First-principles data

formula, space group, system, functional, remark, result
IGZO (InGaZnO4), #10, "H-vacancy pair (H_{i}–v_{O}), long-range-ordered alloy", PBE0, -, pairing energy for v_{O}^{0} + H_{i}^{+1} -> (v_{O}-H_{i})^{+1} (positive means attraction) 1.05 eV
alpha-Al2O3, R-3c, Si on Al's site next to Si on Al's site, r2SCAN, -, pairing energy for Si_{Al}^{+1} + Si_{Al}^{+1} -> (Si_{Al}-Si_{Al})^{+2} (positive means attraction) -0.44 eV; pairing energy for Si_{Al}^{-1} + Si_{Al}^{-1} -> (Si_{Al}-Si_{Al})^{-2} (positive means attraction) 2.05 eV
HfO2, Pca21, Mg on Hf's site next to Y on Hf's site, HSE06, the host may rearrange around Mg_Hf(0), pairing energy for Mg_{Hf}^{0} + Y_{Hf}^{-1} -> (Mg_{Hf}-Y_{Hf})^{-1} (positive means attraction) 0.73 eV
α-quartz silica, -, vacancy-C pair (v_{O}–C_{Si}), r2SCAN, C_Si–v_O(0) may not be converged; C_Si–v_O(0) has rearranged away from the named sites, pairing energy for C_{Si}^{0} + v_{O}^{0} -> (C_{Si}-v_{O})^{0} (positive means attraction) 0.74 eV
zinc-blende gallium arsenide, -, vacancy-Sn pair (v_{Ga}–Sn_{Ga}), HSE06, Sn_Ga–v_Ga can rearrange into a lower defect; v_Ga can rearrange into a lower defect, pairing energy for E_F at the VBM (positive means attraction) 0.22 eV; pairing energy for E_F at midgap (positive means attraction) 0.91 eV; pairing energy for E_F at the CBM (positive means attraction) 0.93 eV; pairing energy for neutral defects (positive means attraction) 1.57 eV
monoclinic gallium oxide, -, C-C pair (C_{O}–C_{O}), HSE06, -, pairing energy for C_{O}^{0} + C_{O}^{+1} -> (C_{O}-C_{O})^{+1} (positive means attraction) 3.22 eV; pairing energy for C_{O}^{-1} + C_{O}^{0} -> (C_{O}-C_{O})^{-1} (positive means attraction) 2.96 eV; pairing energy for C_{O}^{-1} + C_{O}^{-1} -> (C_{O}-C_{O})^{-2} (positive means attraction) 3.16 eV
diamond cubic Si, Fd-3m, Te on Si's site next to Te on Si's site, HSE06, -, pairing energy for E_F at the VBM (positive means attraction) -0.41 eV; pairing energy for E_F at midgap (positive means attraction) 0.73 eV; pairing energy for E_F at the CBM (positive means attraction) 1.19 eV; pairing energy for neutral defects (positive means attraction) 1.19 eV
4H-SiC, P63mc, "vanadium (V, which isn't a vacancy) on Si's site next to a vacancy of Si", HSE06, V_Si–v_Si(+1) can rearrange into a lower defect; V_Si–v_Si can rearrange into a lower defect; v_Si can rearrange into a lower defect, pairing energy for V_{Si}^{+1} + v_{Si}^{0} -> (V_{Si}-v_{Si})^{+1} (positive means attraction) 0.02 eV
carbon (C), #227, Si-S pair (Si_{C}–S_{C}), HSE06, -, pairing energy for S_{C}^{+2} + Si_{C}^{0} -> (S_{C}-Si_{C})^{+2} (positive means attraction) -0.53 eV; pairing energy for S_{C}^{+1} + Si_{C}^{0} -> (S_{C}-Si_{C})^{+1} (positive means attraction) -0.59 eV; pairing energy for S_{C}^{0} + Si_{C}^{0} -> (S_{C}-Si_{C})^{0} (positive means attraction) -0.20 eV; pairing energy for S_{C}^{-1} + Si_{C}^{0} -> (S_{C}-Si_{C})^{-1} (positive means attraction) -0.01 eV
HfSiO4, I41/amd, Ti on Hf's site next to a vacancy of Si, HSE06, Ti_Hf–v_Si(0) can rearrange into a lower defect; the host may rearrange around Ti_Hf–v_Si(0); Ti_Hf–v_Si can rearrange into a lower defect; v_Si(0) can rearrange into a lower defect; v_Si can rearrange into a lower defect, pairing energy for neutral defects (positive means attraction) 0.51 eV
β-silicon nitride, -, Ge-Ge pair (Ge_{Si}–Ge_{Si}), HSE06, Ge_Si–Ge_Si(-4) has rearranged away from the named sites; Ge_Si–Ge_Si(-4) may not be converged; some electrons of Ge_Si–Ge_Si(-4) may be the host's own, pairing energy for E_F at the CBM (positive means attraction) -1.47 eV
monoclinic ZrO2, P21/c, Ca on Zr's site next to Ca on Zr's site, HSE06, -, pairing energy for Ca_{Zr}^{-2} + Ca_{Zr}^{-2} -> (Ca_{Zr}-Ca_{Zr})^{-4} (positive means attraction) -0.65 eV